DFT results

Compound; System; Functional; Remark; Result
bare monoclinic ZrO2(-111); "surface Zr atom (bonded to H and 6 O; 0.8 Å below the adsorbate-free surface's top heavy atom) beside reacted SiH4 (split into SiH3 (on O) and H (on Zr)), coverage 0.75 per nm²"; PBEsol ΔSCF on r2SCAN+rVV10 geometries; "its lab check passed, but had no case like this; other products may be lower; less sure for a transition metal in a compound"; Zr 3d5/2 core-level shift with respect to the substrate line -0.51 eV
Si-terminated NiSi₂(111) with one Si atom in the surface plane replaced by Mo; Mo relaxes off the site; rev-vdW-DF2; -; "h_Mo above the clean-surface top atomic plane -2.25 angstrom; off-site relaxation distance of molybdenum 2.25 angstrom; nearest-neighbor Mo–Si distance 2.46 angstrom; nearest-neighbor Mo–Ni distance 2.76 angstrom; net Bader charge of Mo 0.17 e; Δr_max (host atoms) 0.26 angstrom"
wurtzite AlN with B on 16.7% of the cation sites; (0001) film at -2% biaxial strain, one quasi-random Al40B8N48 cell, uniform polarization reversal through the layered hexagonal structure; r²SCAN; "the same calculation in r2SCAN+rVV10 missed its lab check; real films switch at far lower fields"; "intrinsic Ec from the steepest slope of the path (forward) 44.0 MV/cm; intrinsic coercive field for backward switching, from the steepest slope of the energy path 44.0 MV/cm"
[Zn(C₆H₄O₂)(OH)(H₂O)]- (solvent: water); "tetrahedral, singlet, ligand bound by 2 phenolic O; ligand, in any protonation state: catecholate"; ωB97M-V/SMD//B3LYP-D4 with 12 explicit outer waters; -; total intrinsic atomic orbital (IAO) charge on the outer waters -0.39 e
a-SiO₂ with OH coverage of 4.1 nm⁻²; "C atom (in C4H10AlO; bonded to H, O and 2 C) of reacted AlMe2(OiPr) (split into C4H10AlO (on O) and CH3 (on Si)), coverage 0.69 per nm²"; r2SCAN ΔSCF on r2SCAN+rVV10 geometries; "not checked against measurements; one small patch, and a learned potential made the glass; the surface is metastable, as it has a lower form; other products may be lower"; "ΔEB(C 1s) relative to C bound to H, O and 2 C in the free Me2Al(OiPr) molecule 0.24 eV; initial-state part of the C 1s shift (relative to C bonded to H, O and 2 C in gaseous AlMe2(OiPr)) 0.83 eV; final-state (screening) part of the C 1s shift (relative to C bonded to H, O and 2 C in gaseous AlMe2(OiPr)) -0.59 eV"
gaseous SiH3(OEt); name: ethoxysilane; ωB97X-D3(BJ); -; "shortest centre–ligand Si–H bond distance 1.478 angstrom; longest Si(center)–H(ligand) distance 1.488 angstrom; Si–O distance 1.644 angstrom; smallest hydrogen–silicon–hydrogen angle 108 deg; widest angle at silicon between two Si–H bonds 110 deg; minimum bond angle θ(H–Si–O) 107 deg"
4-formula-unit SrTiO₃ perovskite supercell with 1 La substituted for Sr and 1 Al for Ti; lowest arrangement found, (110) film at +2% biaxial strain, space group P1; GGA-PBEsol; "not checked against measurements; for one orientation of the dopants"; "lowest zone-center optical phonon frequency of the 20-atom cell without LO-TO splitting 56 1/cm; frequency of the highest zone-center optical mode (20 atoms per cell, no LO/TO splitting) 782 1/cm"
zero-bias MIM junction of FE HfO₂(001) (Pca2_1) with Al(111) on both sides; 8 cation planes thick, fcc Al strained to fit the film, abrupt single-domain model, polarization counted from cubic fluorite; self-consistent HSE06 on r2SCAN+rVV10 geometries; "not checked against measurements; the electrode is strained by up to 7.3%; a hybrid is unreliable in the metal"; out-of-plane electric field in the film (negative when opposite to the polarization) 0.4 MV/cm